DFT results

monoclinic niobium diphosphide in C2/m / mBJ / calculated gap between filled and empty levels 0.000 eV